DFT results

- Ta-W compound Ta₁₁W in Cmmm, No. 65, (010)-oriented surface, 20.8 Å thick: r2SCAN DOS near EF (about ±0.2 eV) 1.138 states/eV per atom
- Zr3N2 in R3m: MVS DOS near EF (about ±0.2 eV) 0.662 states/eV per atom
- NbNi3 in P63/mmc, (0001) surface, 8.5 Å film: LDA DOS near EF (about ±0.2 eV) 0.698 states/eV per atom
- Ta-Nb compound Ta₂Nb in P-3m1, No. 164: WC DOS near EF (about ±0.2 eV) 1.296 states/eV per atom, average band velocity magnitude at EF 3.808 10⁵ m/s
- Pt-Pd-Zn compound PtPd₈Zn₂ in C2/m, No. 12, (100)-oriented surface, 20.1 Å thick: mBEEF DOS near EF (about ±0.2 eV) 1.073 states/eV per atom
- niobium sulfide NbS₂ in P-6m2, No. 187, freestanding sheet, 4-layer: HSE06+D3(BJ) DOS near EF (about ±0.2 eV) 0.748 states/eV per atom
- V-Mo compound VMo₈ in I4/mmm, No. 139, (100)-oriented surface, 9.3 Å thick: r²SCAN+SOC DOS near EF (about ±0.2 eV) 0.843 states/eV per atom
- scandium silver arsenide ScAgAs₂, (101) thin film, ~11 Å thick, indexed on the ordered crystal's axes, outermost Ag replaced by Cd: HISS (remark: doubtful) DOS near EF (about ±0.2 eV) 0.191 states/eV per atom
- Au-Cu-Zn compound Au₄Cu₅Zn, (100) thin film, film thickness ~13 Å, plane indexed on the ordered lattice: r²SCAN-L (remark: doubtful) DOS near EF (about ±0.2 eV) 0.295 states/eV per atom
- Ca-Ir-Ga-Al compound CaIrGaAl in C2/m, No. 12, (001)-oriented surface, 21.3 Å thick: r2SCAN DOS near EF (about ±0.2 eV) 0.515 states/eV per atom
- Mn-Co-Al compound MnCo₄Al₅ in P4/mmm, No. 123: vdW-DF-C09 DOS near EF (about ±0.2 eV) 0.479 states/eV per atom, spin polarization around the Fermi energy -17.05 %, highest spin moment of any atom 1.856 μ_B
- niobium palladium silicide NbPdSi in Pnma, No. 62, (010)-oriented surface, 5.6 Å thick: PBEsol DOS near EF (about ±0.2 eV) 0.781 states/eV per atom
- BaSrZn2SiSn in P3m1, (11-20) surface, 6.7 Å film: r2SCAN DOS near EF (about ±0.2 eV) 0.422 states/eV per atom
- zirconium tungsten titanium telluride Zr₂WTiTe₈ in C2/m, No. 12, freestanding sheet, 1 layer thick: LDA DOS near EF (about ±0.2 eV) 0.672 states/eV per atom
- Mg-Hf-Bi compound MgHfBi, (100) thin film, ~11 Å thick ({110} of the parent tetragonal lattice), outermost Mg replaced by Al: HISS DOS near EF (about ±0.2 eV) 0.356 states/eV per atom
- Ta-Nb-Mo compound Ta₃NbMo₂ in P4/mmm, No. 123, (110)-oriented surface, 4.5 Å thick: PBEsol DOS near EF (about ±0.2 eV) 1.281 states/eV per atom
- yttrium bismuth selenide YBiSe in P4/nmm, No. 129: TASK (remark: doubtful) DOS near EF (about ±0.2 eV) 0.010 states/eV per atom
- TiPSe(001) in Immm, No. 71, 12.0 Å thick: LDA DOS near EF (about ±0.2 eV) 0.465 states/eV per atom
- Tm, (001) film, about 8 Å thick, with Zr for the outermost Tm: LDA (VWN) (remark: doubtful: the run may have ended in a false, metastable or unconverged electronic or spin state) DOS near EF (about ±0.2 eV) 3.801 states/eV per atom, highest spin moment of any atom 0.000 μ_B
- hafnium niobium germanide HfNb₂Ge in Cmcm, No. 63, (001)-oriented surface, 8.1 Å thick: r²SCAN+SOC DOS near EF (about ±0.2 eV) 0.903 states/eV per atom
- Sr2RhZn in R3m: BLYP DOS near EF (about ±0.2 eV) 0.684 states/eV per atom, average band velocity magnitude at EF 4.554 10⁵ m/s
- Fe₂Tb₂CSi₂(010) in C2/m, No. 12, 3.9 Å thick: PBEsol DOS near EF (about ±0.2 eV) 2.632 states/eV per atom, spin polarization around the Fermi energy -71.70 %, highest spin moment of any atom 5.748 μ_B
- PtAg in R-3m, (10-11) surface, 9.6 Å film: HSEsol DOS near EF (about ±0.2 eV) 0.511 states/eV per atom
- Pd7Au3 in C2/m, (110) surface, 7.6 Å film: v2-sregTM DOS near EF (about ±0.2 eV) 1.447 states/eV per atom
- Co-Cu compound Co₃Cu in R-3m, No. 166, (11-20)-oriented surface, 3.7 Å thick: PBEsol DOS near EF (about ±0.2 eV) 1.167 states/eV per atom, highest spin moment of any atom 1.887 μ_B
- Hf5C4N in I4/m, (001) surface, 4.6 Å film: PBEsol DOS near EF (about ±0.2 eV) 0.296 states/eV per atom
- Ni2BiS in Pmma, sheet, 1 layer: r²SCAN+rVV10 DOS near EF (about ±0.2 eV) 0.500 states/eV per atom
- Ru-Rh-Ni-Al compound Ru₂Rh₂NiAl₅, (110) thin film, thickness of about 8 Å, with substitution of the outermost Ru by Pt: LDA (remark: doubtful) DOS near EF (about ±0.2 eV) 0.371 states/eV per atom
- W₂VCN₂(11-20) in P-6m2, No. 187, 7.1 Å thick: HSE06 DOS near EF (about ±0.2 eV) 0.360 states/eV per atom
- Ag-Sn compound AgSn in I4/m, No. 87, (100)-oriented surface, 15.9 Å thick: PBEsol DOS near EF (about ±0.2 eV) 0.404 states/eV per atom
- Ta6W5Al in Immm, (001) surface, 6.8 Å film: r²SCAN+rVV10 DOS near EF (about ±0.2 eV) 0.852 states/eV per atom
- Ba-Pd-In-Ga compound BaPdInGa in R3m, No. 160, (11-20)-oriented surface, 8.9 Å thick: PBEsol (remark: doubtful) DOS near EF (about ±0.2 eV) 0.593 states/eV per atom